DFT results

| Crystal | Symmetry | Case | Functional | Remark | Result | measured |
|---|---|---|---|---|---|---|
| MgSn$_{3}$O$_{4}$ | P4mm, #99 | - | LDA | - | mean electron effective mass 0.42 m_e | - |
| SnSi$_{2}$O$_{6}$ | C222, #21 | at 2.5 GPa | r²SCAN | - | theoretical smallest direct gap 4.077 eV | - |
| Cu$_{4}$Cl$_{3}$Br | P3m1, #156 | - | PBE+SOC | - | hole mass (harmonic mean over directions) 0.761 m_e | - |
| tungsten triselenide | P4/nmm, #129 | - | LDA | doubtful: it relaxed to a cell whose proportions differ from the given one's by over 8% | volume 31 Å³/atom | - |
| AgNiSiO$_{4}$ | P2$_{1}$2$_{1}$2$_{1}$, #19 | - | r²SCAN | - | largest spin moment on one atom 1.760 μB | - |
| TlGaPAs | P3m1, #156 | - | GGA-PBE | doubtful | density of states within about 0.2 eV of the Fermi level 0.040 states/eV per atom | - |
| CdZnTe$_{2}$ | P3m1, #156 | -2.4% biaxial strain in the (0001) plane | PET-OMat-S (machine-learned potential) | - | lowest optical phonon at the zone centre (negative if imaginary) 35.99 cm⁻¹ | - |
| MoRu3 | P63/mmc | +1.5% biaxial strain in the (0001) plane | r²SCAN | - | volume 14 Å³/atom | - |
| silver carbonate | C2/m, #12 | - | GGA-PBE | - | theoretical smallest direct gap 0.585 eV | - |
| ScGa$_{2}$AlO$_{6}$ | R3, #146 | - | r²SCAN | doubtful: it includes the strain energy of another functional's geometry | formation energy -2.8 eV/atom | - |
| WMoSe$_{2}$Te$_{2}$ | P3m1, #156 | +4.5% shear strain between [11-20] and [0001] | GLLB-SC | - | hole mass (harmonic mean over directions) 1.059 m_e | - |
| WMo$_{3}$N$_{4}$ | C2/m, #12 | +2.25% shear strain between [100] and [010] | r²SCAN | - | mean distance to the nearest neighbour 2.148 Å; shortest distance from Mo to its first shell of neighbours 2.146 Å; longest distance from Mo to its first shell of neighbours 2.220 Å | - |
| Co$_{4}$V$_{4}$Si$_{7}$ | I4/mmm, #139 | - | GGA-PBE | - | net magnetic moment 0.0 μB/atom | - |
| GeSb$_{2}$Se$_{4}$ | - | atomically thin sheet, +1.5% biaxial strain in its plane | LDA | - | theoretical band gap 0.0 eV | - |
| Pb$_{3}$C$_{2}$Ge | P3m1, #156 | - | GGA-PBEsol | - | formation energy 1.2 eV/atom | - |
| Sn$_{4}$C$_{3}$Ge | P3m1, #156 | - | rev-vdW-DF2 | - | density of states within about 0.2 eV of the Fermi level 0.224 states/eV per atom | - |
| TiZr$_{2}$O$_{6}$ | Immm, #71 | at 1.5 GPa | GGA-PBE | - | longest distance from Zr to its first shell of neighbours 2.214 Å; change in volume -0.623 % | - |
| Hf$_{4}$Zr$_{2}$CP$_{5}$ | Cm, #8 | - | rSCAN | - | theoretical band gap 0.0 eV | - |
| LiIn5Se8 | F-43m | - | r²SCAN | - | theoretical band gap 0.3 eV | - |
| BaSrRu$_{2}$O$_{6}$ | Amm2, #38 | - | GGA-PBEsol | - | density of states within about 0.2 eV of the Fermi level 0.643 states/eV per atom | - |
| TaSnSe4 | - | sheet | GGA-PBEsol | - | work function 5.3 eV | - |
| B1 rubidium chloride | - | - | HSE | - | theoretical smallest direct gap 6.179 eV | band gap 8.3 eV |
| Ge$_{5}$Si | P$\bar{3}$m1, #164 | -3% biaxial strain in the (0001) plane | r2SCANh | - | theoretical smallest direct gap 1.057 eV | - |
| δ-hafnium nitride | - | - | r²SCAN | - | density of states within about 0.2 eV of the Fermi level 0.291 states/eV per atom; mean Fermi velocity 11.27 10⁵ m/s | - |